rhombohedral Fe2Co2PdPtMnNi (R3m), P = 12 GPa by MACE-MPA-0 (machine-learned potential) → volume 12.1 A^3/atom
orthorhombic KTlAl2F8 (Cmmm), (001) plane strained biaxially by -1% by DFT (PBEsol) → theoretical band-gap energy 4.97 eV